Simulation summary

r2SCAN+U gives F₁₂FeK₆ in R3̄ an energy offset to the CBM of the other spin channel of 3.43 eV and a valence-band hole effective mass of 48 mₑ.
DFT (r2SCAN) predicts that Rb2CrF8 in C2/m has an energy offset to the CBM of the other spin channel of 0.78 eV.